Simulation summary

Task: estimate the r2SCAN+rVV10 result for the (201) surface plane of downeyite (SeO2) (O termination above Se).
Answer: out-of-plane displacement of outer oxygen atoms (positive away from the slab centre) 0.42 Å

Q: What does r2SCAN with HSE06 band edges give for Sb on Ge's site in Li2CaGeO4 (I-42m)?
A: The 0–0 transition energy for hole capture starting from charge state -1 is 3.97 eV, the reorganisation energy λ for hole capture by a centre of charge -1 is 1.91 eV, the average phonon energy ⟨ħω⟩ for hole trapping at a defect of charge -1 is 42 meV, the HR factor S, lower limit (h⁺ capture, charge state -1) is 45.9, the classical nonradiative hole-trapping barrier (defect charge -1 before capture) is 0.56 eV and the emission maximum assuming radiative hole capture by a center of charge -1 is 2.06 eV.

Task: estimate the HSE06 result for the (101) surface of BaPt2S3 (P41212) (ending in half a plane of Pt over Ba, from the bulk band edges).
Answer: ionization potential (IP) 4.32 eV

Q: What does r2SCAN+U give for the (10-11) surface plane of paraelectric hexagonal YMnO3 (a half layer of Y termination above 2 O, from the bulk band edges)?
A: The electron affinity χ is 2.83 eV.

Q: What does r2SCAN give for the (10-1) surface plane of monoclinic SrLa2RhO6 (P21/c, no. 14) (O termination above O, O and La)?
A: The atom-projected moment m of the Rh atoms closest to the surface is 0.52 μ_B.

Task: estimate the HSE06 result for the gold–phosphorus complex (Au_Si–P_Si) in Si-I.
Answer: defect magnetic moment μ in the q = +1 state 1 μ_B and defect magnetic moment μ in the q = -1 state 1 μ_B

Q: What does r2SCAN with HSE06 band edges give for zinc on the dysprosium site (Zn_Dy) in orthorhombic Dy2ZnS4 (Pnma, no. 62) (4a site, fractional coordinates 0, 0, 0, growth limit where the defect forms most readily)?
A: The defect formation energy ΔHD,q (q = +3, EF = EV) is 0.23 eV, the defect formation energy ΔHD,q (q = +2, EF = EV) is 0.91 eV, the defect formation energy ΔHD,q (q = +1, EF = EV) is 1.56 eV, the defect formation energy ΔHD,q (q = 0, EF = EV) is 1.89 eV and the defect formation energy ΔHD,q (q = -1, EF = EV) is 2.57 eV.

Q: What does r2SCAN with HSE06 band edges give for gallium on the copper site (Ga_Cu) in monoclinic CuGaOS (P21/c, no. 14) (remark: further charges may be stable)?
A: The 300 K emission peak width (FWHM) for capture of a VBM hole by the +1 charge state is 0.38 eV.

Task: estimate the r2SCAN+rVV10 result for the (016) surface plane of triclinic CuPt2F12 (P-1, no. 2) (2 F (out of CuPt2F12) termination above PtF4 (out of CuPt2F12), CuPtF8 (out of CuPt2F12), CuPt2F10 (out of CuPt2F12) and CuPt2F12) (remark: The work function lies outside the usual range, so it may be wrong).
Answer: out-of-plane displacement of outer fluorine atoms (positive away from the slab centre) -0.02 Å

Q: What does r2SCAN give for the (001) surface of Ba3SrMo4O16 (P1) (ending in Ba over O and O, from the bulk band edges)?
A: The electron affinity χ is 1.34 eV.

Q: What does r2SCAN with HSE06 band edges give for beryllium on the germanium site (Be_Ge) in chalcopyrite BeGeN2 (at the chemical potentials of the host's decomposition phases)?
A: The defect formation energy ΔHD,q (q = -1, EF = EV) is 4.70 eV and the defect formation energy ΔHD,q (q = -2, EF = EV) is 6.36 eV.

Task: estimate the HSE06 result for the (101) surface plane of tetragonal Ba3Hf2S7 (I4/mmm, no. 139) (a half layer of S termination above HfS, S and Ba, from the bulk band edges).
Answer: electron affinity χ 4.14 eV

Task: estimate the r2SCAN+rVV10 result for monoclinic SnAs (C2/m, no. 12).
Answer: E above hull 11 meV/atom, cohesive energy Ec 3.35 eV per atom, crystal density 5.76 g/cm³ and ΔEf with SOC -0.081 eV per atom

Q: What does r2SCAN with HSE06 band edges give for Co on Si's site in tetragonal SiS2 (I-42d)?
A: The 300 K emission peak width (FWHM) for capture of a VBM hole by the -2 charge state is 0.33 eV.

Task: estimate the HSE06 result for the (110) surface plane of tetragonal MgF2 (F termination above Mg2F2, from the bulk band edges).
Answer: electron affinity χ 1.94 eV

Task: estimate the HSE06 result for carbon at the phosphorus position (C_P) in orthorhombic Ca3AlP3 (Pnma, no. 62) (4c site (0.04, 0.25, 0.35)) (remark: further charges may be stable).
Answer: acceptor ionization energy (1−/0) 0.24 eV and (1−/0) defect level below the bottom of the conduction band 1.32 eV